Q: What does HSE06-D3(BJ)//r²SCAN+rVV10 with a CCSD(T) cluster correction give for the etch step (*N)2(*NH)Si(OH) + HF(g) + NH3(g) → (*N)(*NH)SiF(OH) + *NH + NH3(g) (HF breaking the Si-N back bond (to *N), with NH3 as the proton's relay) on β-Si₃N₄(0001) surface with 6.0 OH groups and 6.0 NH groups per nm² (1.50 nm² cell) (remark: not checked against measurements; the surface is metastable, as it has a lower form)?
A: The overall reaction energy (isolated reactants to isolated products) is 0.06 eV and the energy change on forming the adsorbed products from the separated reactants is -0.23 eV.